With HISS, we obtain for C-on-Ga substitution near the Si3N4/polar GaN interfaces (0.5 Å into the GaN from interface 1, the Ga face, (0001), of GaN against Si3N4) (remark: one site in one model; a metastable level in HSE06; the same calculation in HSE06 missed its lab check) an E(+1/0) − E_V, with E_V of GaN of 3.49 eV.